Computed values

crystal & case & theory & remark & result \\
\hline
gaseous SF3 & name: sulfur trifluoride & ωB97X-D3(BJ) & - & Hirshfeld charge on the S atom 0.43 e; least positive Hirshfeld charge on one F atom -0.18 e; most positive Hirshfeld charge on one F atom -0.07 e; Hirshfeld spin population on the S atom 0.68; lowest Hirshfeld spin population on one F atom 0.08; highest Hirshfeld spin population on one F atom 0.12 \\
gaseous SF4⁻ & doublet, anion of: sulfur tetrafluoride & ωB97X-D3(BJ) & - & Hirshfeld charge on the S atom 0.22 e; Hirshfeld charge on each F atom -0.30 e; Hirshfeld spin population on the S atom 0.57; Hirshfeld spin population on each F atom 0.11 \\
gaseous SF2 & name: sulfur difluoride & ωB97X-D3(BJ) & - & Hirshfeld charge on the S atom 0.21 e; Hirshfeld charge on each F atom -0.11 e \\
gaseous SOBr⁻ & triplet, anion of: bromooxosulfur & ωB97X-D3(BJ) & a ground state's spin is unsure & Hirshfeld charge on the S atom 0.12 e; Hirshfeld charge on the O atom -0.30 e; Hirshfeld charge on the Br atom -0.82 e; Hirshfeld spin population on the S atom 1.30; Hirshfeld spin population on the O atom 0.66; Hirshfeld spin population on the Br atom 0.04 \\